{"formula": "Ga2Ru", "sg": "Fddd, #70", "case": "pressure: 3 GPa", "xc": "hybrid DFT (HSE06)", "longest Ru–X distance (X = first-shell neighbor) [Å]": 2.723, "dilatation ΔV/V [%]": -1.584}